Calculated properties

| formula | case | method | remark | quadrupole coupling C_Q of ¹⁷O [MHz] | field-gradient asymmetry η |
|---|---|---|---|---|---|
| reduced-density amorphous InGaZnO₄ (ρ = 4.75 g cm⁻³) | O atom (bonded to 1 In, 1 Ga and 1 Zn; 3.16 Å from the defect) at an O vacancy holding one H (charge -1; as H on metal; the missing O was bonded to 2 In and 1 Zn; nearest metals In at 2.1 Å, In at 2.1 Å, Zn at 2.2 Å, Zn at 2.7 Å and Zn at 3.6 Å) | r²SCAN | such values missed their lab check; a learned potential made the glass; metals trap two of the electrons, and in HSE06 such forms are almost never as stable as charge +1 | 5.32 | 0.38 |